Simulation summary

We ran r²SCAN on Al at the Σ17 (530)[001] symmetric tilt grain boundary in bcc Mo (substituting for Mo 1.9 Å from the boundary plane, one solute atom per 0.87 nm²) (remark: this method missed its lab check) and found that its solute segregation energy, referenced to a substitutional site in bulk Mo (negative values favour segregation) is -0.09 eV.
When near-interface V_O, monoclinic HfO2(001) on amorphous SiO2 (site with 1 Hf and 1 Si neighbors in amorphous SiO2, 0.6 Å away from interface 1) is calculated with TASK (remark: one site in one model; the same calculation in HSE06 missed its lab check), the E(+2/0) − Ev, m-HfO2 is 3.74 eV and the E(0/-1) − Ev, m-HfO2 is 4.99 eV.
We ran DD-RSH-CAM on a vanadium dopant on an Al site in monoclinic Al7BN8 [Cm, no. 8] (alloy with ordered site occupancy, 4b crystallographic site with 4 adjacent nitrogen atoms, 1.90 Å away on average) (remark: less sure for a partly filled d or f shell; a charge may not be stable; the carriers may be the host's own; this method missed its lab check) and found that its (3-/2-) charge transition level above the VBM is 5.73 eV, its (3-/2-) charge transition level below the CBM is 0.18 eV, its (4-/3-) charge transition level above the VBM is 5.85 eV and its (4-/3-) charge transition level below the CBM is 0.06 eV.
When O-site vacancy in amorphous quaternary In–Ga–Zn–O, In:Ga:Zn = 10:1:1 (simulation cell of 177 atoms, sample ID 4) is calculated with r2SCAN + transition-state theory (remark: a learned potential made the glass; not checked against measurements; a lower path may be missing), the diffusion activation energy of the defect (charge state +2, 100–400 °C) is 1.13 eV and the log₁₀(D₀ / cm² s⁻¹) for charge state +2, 100–400 °C is -2.8.
We ran r²SCAN on an O atom (bonded to 1 In and 3 Zn; to 1 In and 2 Zn without the defect; 3.30 Å from the defect) at interstitial H (charge +1; as a hydroxyl; nearest metals Zn at 2.3 Å, Ga at 2.4 Å, Ga at 2.7 Å, Zn at 2.8 Å and Zn at 3.2 Å) in amorphous mixed oxide of indium, gallium and zinc in the atomic proportions 1:1:4 (remark: such values missed their lab check; a learned potential made the glass; includes a lasting rearrangement of the glass) and found that its C_Q(¹⁷O) is 1.70 MHz and its quadrupolar asymmetry parameter ηQ is 0.58.
We ran LC-ωPBE-D3(BJ)/SMD//B3LYP-D4 with no outer waters on the ligand exchange reaction [Cu(H2O)6]²⁺ + C2H3N → [Cu(C2H3N)(H2O)5]²⁺ + H2O in water (ligand, in any protonation state: acetonitrile) (remark: the same calculation in ωB97M-V/SMD missed its lab check; the method's mean absolute error on like measurements is 8.8 log units) and found that its log K for binding at 25 °C is 1.3.
When gaseous NbEtF4 (name: ethyltetrafluoroniobium) is calculated with ωB97M-V without VV10//ωB97X-D3(BJ), the μ is 2.14 D.
When the aqueous reaction H3PO4 + H8O13Si8 (SMILES O[Si]12O[SiH]3O[SiH]4O[SiH]5O[SiH](O3)O[SiH](O[SiH](O5)O[SiH](O4)O1)O2) → H11O17PSi8 (SMILES O=P(O)(O)O[Si]1(O)O[SiH]2O[SiH]3O[SiH](O)O[SiH]4O[SiH](O3)O[SiH](O2)O[SiH](O4)O1) (undissociated solutes at 1 mol L⁻¹ in pure water, no explicit solvent molecules) is calculated with ωB97M-V/SMD//B3LYP-D4 (remark: checked against only a few measurements), the ΔG_rxn at 25 °C is 27.2 kJ/mol and the electronic energy difference ΔEel (products minus reactants) is -25.5 kJ/mol.
We ran B3LYP-D4/C-PCM with no outer waters on [Fe(C7H3NO4)(H2O)3]⁺ in aqueous solution (distorted octahedral, sextet, ligand bound by 2 carboxyl O and 1 ring N; ligand, in any protonation state: dipicolinate) and found that its distance from the Fe center to the coordinated carboxyl oxygen is 2.000 Å, its Fe–N_ring bond distance is 2.068 Å, its distance from Fe to the nearest coordinated water oxygen is 2.067 Å and its longest Fe–OH2 bond length is 2.082 Å.
We ran r2SCAN-D4//PBE0-D3(BJ) on the gas-phase reaction AsBr → As + Br and found that its bond dissociation enthalpy, ΔH_298 is 271.2 kJ/mol.
We ran r²SCAN on a Zn atom (bonded to 3 O; to 4 O without the defect; 2.44 Å from the defect) at an O vacancy (charge +2; the missing O was bonded to 1 In, 1 Ga and 2 Zn; nearest metals In at 2.2 Å, Ga at 2.4 Å, Zn at 2.4 Å, Zn at 2.5 Å and In at 3.6 Å) in amorphous InGaZnO4 (cooled at 270 K/ps) (remark: not checked against measurements; a learned potential made the glass; without the cell's charged background, about 0.2 eV higher per unit of positive charge; with the core hole its sign may differ) and found that its initial-state Zn 1s core-level shift (CLS) from the mean Zn binding energy in the defect-free film is 0.60 eV and its defect-induced initial-state shift in the Zn 1s binding energy of the same atom is 0.27 eV.
When hexagonal SrAlGe [P-6m2, no. 187] (at the r2SCAN equilibrium geometry) is calculated with PBEsol + Boltzmann transport with a constant mean free path (remark: the same calculation in r2SCAN missed its lab check; the lattice has imaginary phonons at 295 K in one or more functionals; the mean Hall coefficient's sign depends on the scattering that is assumed), the ordinary Hall effect (OHE) coefficient in a weak a-axis magnetic field at 295 K (negative for electrons) is -1.14 ×10⁻¹⁰ m³/C, the 295 K low-field ordinary Hall coefficient (B along c, electrons negative, holes positive) is -1.20 ×10⁻¹⁰ m³/C and the orientationally averaged weak-field ordinary Hall coefficient at 295 K is -1.16 ×10⁻¹⁰ m³/C.